Meep, on r²SCAN gives trigonal Cu₂OsHf₃ in P3̄m1 an extinction ratio of the wire grid at 365 nm of 26.1 dB and a wire grid polarizer transmission (365 nm) of 65 %. HSE06 gives monoclinic GaIn₃N₄ in Cm a calculated min. direct gap of 1.06 eV, a crystal density of 6.79 g/cm3 and an energy relative to the most stable decomposition products of 102 meV per atom. HSE06 gives ZnBe2Te3 in Cc (temperature: 300) a c-axis lattice thermal conductivity at 300 K from the Boltzmann transport equation with HSE06 of 18.47 W m⁻¹ K⁻¹. r²SCAN+rVV10 gives the tetragonal AlAg₂BS₄(102) surface in I4̄ a surface formation energy of 0.6 J/m². r²SCAN gives orthorhombic MgN₆ in Fddd a calculated Kane energy at the minimum direct band gap of 0.01 eV. r²SCAN predicts that the orthorhombic IrHfGe(100) surface in Pnma has a WF of 3.2 eV. AMSET without the carriers' screening of phonons (r²SCAN's bands fitted to HSE06's, with spin-orbit coupling) predicts that orthorhombic Be₂MgSe₃ in Cmc2₁ (temperature: 900, bands: hse06, carriers: electrons, doping: 19) has an AMSET electron drift mobility at T = 900 K of 14 cm² V⁻¹ s⁻¹, a μe (AMSET, 900 K, second-best axis) of 15 cm² V⁻¹ s⁻¹, a POP share of the total electron scattering rate at 900 K (pure crystal) of 95 %, a polar optical phonon scattering rate of electrons in the pure crystal at 900 K of 185.2 per ps, an AMSET-calculated mobility at 900 K for an electron concentration of 10¹⁹ cm⁻³ of 11 cm² V⁻¹ s⁻¹ and an electrical conductivity at an electron concentration of 10¹⁹ cm⁻³ and 900 K (AMSET) of 18 S/cm. r²SCAN gives the tetragonal HfBaN₂(001) surface in P4/nmm a surface formation energy of 0.6 J/m². r²SCAN+rVV10 predicts that orthorhombic VO₅S has an incompressibility of 69 GPa. r²SCAN predicts that tetragonal AlInMgTe₄ in I4̄ has a shear modulus of 15 GPa and a Young's modulus E of 39 GPa. r²SCAN gives the orthorhombic ZnLa₃Si₃(001) surface in Cmcm a surface formation energy of 0.7 J/m². PBEsol, with the gap widened to HSE06's gives trigonal GaGeO₃ in P3̄1m a high-frequency dielectric constant with the band gap corrected to the HSE06 value of 3.6 and a static relative permittivity εr with the bandgap opened to match HSE06 of 9.6. G0W0@r²SCAN predicts that orthorhombic perovskite AlScO₃ has a calculated lowest direct energy gap at the G0W0 level including spin–orbit interaction of 7.82 eV and a calculated minimum direct gap minus fundamental gap from G0W0 with spin-orbit coupling of 0.15 eV. r²SCAN, at 300 K with vibrations gives orthorhombic Sc₂Si in Pnma a r2SCAN volume at 300 K including vibrational effects of 20.67 Å3/atom. r²SCAN gives the tetragonal Pt₂GdO₄(100) surface in I4₁/a a WF of 5.7 eV. r²SCAN predicts that the tetragonal In₅CuSe₄S₄(001) surface in P4̄2m has a VBM depth below vacuum of 6.3 eV. r²SCAN gives rhombohedral Zr₅Sc₂O₁₃ in R3 a V/N of 11 Å3/atom. Boltzmann equation in r²SCAN+rVV10 predicts that rhombohedral AlCdSbSe in R3m has a fractional contribution of intermode tunnelling to κph at T = 300 K from the phonon Boltzmann equation in r2SCAN of 0.64 %, a maximum-to-minimum directional phonon thermal conductivity ratio at 300 K from vdW-corrected r²SCAN of 1.21, a smallest principal value of the lattice thermal conductivity tensor at 300 K from r²SCAN with van der Waals interactions of 7.72 W m⁻¹ K⁻¹, a r2SCAN+vdW average phonon linewidth-to-frequency ratio at 300 K of 1.1 % and an average κL at 300 K (BTE, r2SCAN) of 8.82 W m⁻¹ K⁻¹. r²SCAN, for the best-conducting or the mean polarisation gives Nb3Zn3N in Fd-3m (remark: above a zero of ε1 at 0.65 eV that is too damped to count) a lowest plasmon energy (best-conducting or mean polarization) of 16.40 eV. r²SCAN gives ZnAl4As4S in R3m a crystal density of 3.76 g/cm3, an energy relative to the most stable decomposition products of 6 meV per atom and a crystal binding energy relative to isolated atoms of 3.72 eV atom⁻¹. r²SCAN gives LiZnBO3 in Cc a highest principal lattice thermal conductivity (LTC) at 300 K from an r2SCAN phonon BTE calculation of 6.10 W m⁻¹ K⁻¹. r²SCAN+U gives monoclinic VSr₂Cl₆ in P2₁/c a formation energy from the elements of -2.4 eV atom⁻¹. r²SCAN predicts that the monoclinic KSbP₂S₆(001) surface in P2₁ has a surface formation energy of 0.2 J/m². r²SCAN+rVV10 predicts that monoclinic Ge₃SbTe₆ in P2₁/m has an incompressibility of 28 GPa.